First-principles data

HSE06 on r²SCAN geometries run on amorphous In-Zn oxide (In:Zn = 5:1), In atom (bonded to 6 O; to 7 O without the defect; 3.74 Å from the defect) at an O vacancy with one H 2.3 Å away (charge -1; as H on metal; the missing O was bonded to 1 In and 2 Zn; the metals nearest to the vacant site are Zn at 1.5 Å, Zn at 1.6 Å, In at 1.8 Å, In at 3.0 Å and In at 3.7 Å) (remark: such values missed their lab check, which had only other elements; a learned potential made the glass; it may ionize in a larger cell; metals trap two of the electrons, and in HSE06 such forms are almost never as stable as charge +1) finished: ¹¹⁵In nuclear quadrupole coupling constant (C_Q) = 242 MHz
DFT-r2SCAN run on amorphous In2O3, In atom (bonded to 6 O; 3.96 Å from the defect) at interstitial H (charge +1; as a hydroxyl; nearest metals In at 2.6 Å, In at 2.7 Å, In at 2.8 Å, In at 2.9 Å and In at 2.9 Å) (remark: such values missed their lab check, which had only other elements; a learned potential made the glass) finished: ¹¹⁵In nuclear quadrupole coupling constant (C_Q) = 213 MHz, asymmetry parameter of the nuclear quadrupole interaction = 0.78
HSE06 on r²SCAN geometries run on amorphous In-Ga oxide (In:Ga = 3:1), In atom (bonded to 6 O; 3.89 Å from the defect) at an O vacancy holding two H (charge 0; as two H on metals; the missing O was bonded to 3 In and 1 Ga; nearest metals Ga at 2.1 Å, In at 2.2 Å, In at 2.2 Å, In at 2.3 Å and In at 3.6 Å) (remark: such values missed their lab check, which had only other elements; a learned potential made the glass) finished: ¹¹⁵In nuclear quadrupole coupling constant (C_Q) = 106 MHz
LAK on r²SCAN geometries run on non-crystalline In-Ga oxide of metal composition In:Ga = 2:1, In atom (bonded to 6 O and 1 H; to 6 O without the defect; 2.13 Å from the defect) at interstitial H (charge -1; as H on metal; nearest metals In at 1.8 Å, In at 2.0 Å, In at 2.1 Å, Ga at 3.2 Å and In at 3.5 Å) (remark: such values missed their lab check, which had only other elements; a learned potential made the glass; usually not the lowest form at this charge) finished: ¹¹⁵In nuclear quadrupole coupling constant (C_Q) = -221 MHz
DFT-r2SCAN run on a-InGaZnO (In:Ga:Zn = 3:1:1), In atom (bonded to 5 O at 2.10 to 2.26 Å), defect-free, melt-quenched sample 6 (remark: such values missed their lab check, which had only other elements; a learned potential made the glass) finished: ¹¹⁵In nuclear quadrupole coupling constant (C_Q) = 303 MHz, asymmetry parameter of the nuclear quadrupole interaction = 0.34
LAK on r²SCAN geometries run on non-crystalline In-Zn oxide of metal composition In:Zn = 2:1, In atom (bonded to 5 O; 2.38 Å from the defect) at interstitial H (charge -1; as a hydroxyl; nearest metals In at 2.4 Å, In at 2.7 Å, In at 2.7 Å, In at 3.3 Å and In at 3.4 Å) (remark: such values missed their lab check, which had only other elements; a learned potential made the glass; it may ionize in a larger cell; metals trap two of the electrons, and in HSE06 such forms are almost never as stable as charge +1; the sign means little, as η is near 1) finished: ¹¹⁵In nuclear quadrupole coupling constant (C_Q) = 253 MHz
DFT-r2SCAN run on a-InGaZnO (In:Ga:Zn = 3:2:1), In atom (neighbours O at 2.05, 2.08, 2.09, 2.13 and 2.61 Å; nearest metal Ga at 3.18 Å; 2.47 Å from the defect) at an O vacancy (charge +2; the missing O was bonded to 2 In, 1 Ga and 1 Zn; nearest metals In at 2.5 Å, Zn at 2.5 Å, In at 2.6 Å, Ga at 3.1 Å and Ga at 3.1 Å) (remark: such values missed their lab check, which had only other elements; a learned potential made the glass) finished: ¹¹⁵In nuclear quadrupole coupling constant (C_Q) = -252 MHz, asymmetry parameter of the nuclear quadrupole interaction = 0.45
HSE06 on r²SCAN geometries run on a-InGaZnO (In:Ga:Zn = 2:3:1), In atom (bonded to 5 O at 2.04 to 2.14 Å), defect-free, melt-quenched sample 5 (remark: such values missed their lab check, which had only other elements; a learned potential made the glass) finished: ¹¹⁵In nuclear quadrupole coupling constant (C_Q) = 189 MHz